Calculated properties

Crystal & Space group & Functional & Result \\
\hline
Na$_{2}$CoN$_{4}$O$_{12}$ & No. 14 & r2SCAN+U & electron effective mass along the b axis 16 m_e; effective electron mass at 16° to the ab-plane normal 18 m_e; electron m* at 16° relative to the a axis 40 m_e \\
CoKRbCl$_{4}$ & No. 11 & r2SCAN+U+rVV10 & m$_{e}$* (13° from [001]) 25 m_e \\
MnS$_{2}$ & No. 11 & r2SCAN+rVV10 & electron effective mass along the b axis 0.62 m_e; effective electron mass along a* 0.94 m_e; electron effective mass along the c axis 1.6 m_e \\
ordered CdSe$_{0.5}$S$_{0.5}$ & No. 115 & r2SCAN+rVV10 & m$_{e}$* in the ab plane 0.13 m_e; electron effective mass along the c axis 0.13 m_e \\
Tl$_{5}$Se$_{2}$Cl & No. 130 & r2SCAN+rVV10 & m$_{e}$* in the ab plane 0.48 m_e; electron effective mass along the c axis 0.30 m_e \\
CsNaSe & P4/nmm & r2SCAN+rVV10 & m$_{e}$* in the ab plane 0.27 m_e; electron effective mass along the c axis 0.28 m_e \\
CaAl2O(BO3)2 & R-3c & r²SCAN & m$_{e}$* in the ab plane 0.58 m_e; electron effective mass along the c axis 0.51 m_e \\
VFeTlS$_{3}$ & No. 11 & r²SCAN & electron effective mass along the b axis 2.5 m_e; effective mass m$_{n}$* for electrons 11° away from [10$\bar{1}$] 4.9 m_e; electron effective mass along [101] 11 m_e \\